r²SCAN predicts that the tantalum iron silicide Ta4FeSi (P4/mcc, No. 124) has a Ta 5d partial density of states at the Fermi level per eV per Ta atom of 0.77, a Fe 3d partial density of states at the Fermi level per eV per Fe atom of 0.61 and a Si 3p partial density of states at the Fermi level per eV per Si atom of 0.050.

r²SCAN gives intermetallic BaCu2 (I41/amd, No. 141) a Ba 5d partial density of states at the Fermi level per eV per Ba atom of 0.70 and a Cu 3d partial density of states at the Fermi level per eV per Cu atom of 0.060.

r²SCAN gives intermetallic Ta3V3Pt2 (R32, No. 155) a Ta 5d partial density of states at the Fermi level per eV per Ta atom of 0.44, a V 3d partial density of states at the Fermi level per eV per V atom of 1.25 and a Pt 5d partial density of states at the Fermi level per eV per Pt atom of 0.28.

r2SCAN+rVV10 gives Sb3TeSe6 (P21/m, No. 11) a Sb 5s partial density of states at the Fermi level per eV per Sb atom of 0.003, a Sb 5p partial density of states at the Fermi level per eV per Sb atom of 0.068, a Te 5s partial density of states at the Fermi level per eV per Te atom of 0.013, a Te 5p partial density of states at the Fermi level per eV per Te atom of 0.26 and a Se 4p partial density of states at the Fermi level per eV per Se atom of 0.047.